* Rb2KInF6 (space group P2_1/c): DFT-r2SCAN ωLO,max 489 1/cm
* Cu2FeSiSe4 (space group I-42m): r2SCAN and PBEsol+U ωLO,max 405 1/cm